Computed values

1. P42/mnm Bi2MgO6(110) on Fm-3m CaF2(110): r²SCAN+rVV10 with HSE06 band edges band offset VBM(film) − VBM(substrate) 1.91 eV, band offset CBM(film) − CBM(substrate) -6.51 eV
2. Ag2O(110) (Pn-3m) grown on GeTe(110) (Fm-3m), fit 2: r²SCAN+rVV10 with HSE06 band edges band offset VBM(film) − VBM(substrate) -0.923 eV, band offset CBM(film) − CBM(substrate) -0.174 eV
3. AuSn(0001) (P6_3/mmc)/SrO(100) (Fm-3m) Schottky contact: r²SCAN+rVV10 with HSE06 band edges (remark: this method failed a lab check: a barrier's change between two metals on one substrate) electron Schottky barrier 2.50 eV, hole Schottky barrier 2.27 eV
4. HfSe2(0001) (P-3m1) with an AgInO2(01-12) (R-3m) overlayer: r²SCAN+rVV10 work of separation per unit area 0.449 J m⁻², shortest distance across the interface 2.97 angstrom, interface dipole barrier 0.307 eV
5. HfO2(110) (Fm-3m) with a Pt(111) (Fm-3m) overlayer, fit 3: r²SCAN+rVV10 shortest distance across the interface 2.07 angstrom, interface dipole barrier 1.77 eV
6. Pnma NiSi(111) on Fm-3m TiC(100): r²SCAN+rVV10 work of separation per unit area 2.86 J m⁻², shortest distance across the interface 1.87 angstrom, work function difference (film minus the substrate) -0.118 eV
7. Ni(111)/1L InSe: r²SCAN+rVV10 with HSE06 band edges (remark: this method failed a lab check: a barrier's change between two contacts, against spectra) electron Schottky barrier 0.385 eV, hole Schottky barrier 2.03 eV
8. SrSe(100) (Fm-3m) with a Pb(100) (Fm-3m) overlayer: r²SCAN+rVV10 (remark: this method failed a lab check: work of separation) work of separation per unit area 0.456 J m⁻²
9. Pm-3m Sr3SnO(100) on Pnma GeSe(100), fit 2: r²SCAN+rVV10 with HSE06 band edges (remark: this method failed a lab check: a barrier's change between two metals on one substrate) electron Schottky barrier 0.0412 eV, hole Schottky barrier 1.29 eV
10. P-4m2 InGaAs2(100) [zincblende (110)] on Pnma LaYO3(100), fit 2: r²SCAN+rVV10 work of separation per unit area 1.41 J m⁻², shortest distance across the interface 1.88 angstrom, interface dipole barrier 1.45 eV
11. Pnma TiSi(001) on Cmcm Al2TiO5(011): r²SCAN+rVV10 shortest distance across the interface 2.01 angstrom, interface dipole barrier 0.235 eV
12. CsBr(110) (Pm-3m) grown on Dy2O3(110) (Ia-3): r²SCAN+rVV10 with HSE06 band edges (remark: 4f levels left out) band offset VBM(film) − VBM(substrate) -0.313 eV, band offset CBM(film) − CBM(substrate) -0.238 eV
13. HfO2(101) (tetragonal zirconia structure)–W(110) interface: r²SCAN+rVV10 interface distance d_int 1.63 angstrom
14. 1L-GaSe/1L-InSe: r²SCAN+rVV10 with HSE06 band edges band offset CBM(top layer) − CBM(bottom layer) 0.726 eV
15. dolomite-type BaTi(BO3)2 (space group R-3): DFT (r2SCAN) formation energy per atom -3.1 eV atom⁻¹
16. Sn deposited on a-SiO2: DFT (r2SCAN) (remark: a learned potential made the glass) effective work function (EWF) 4.13 eV, vacuum work function of the electrode cleaved from the insulator 4.24 eV, unrelaxed interfacial separation energy per unit area 0.037 J m⁻²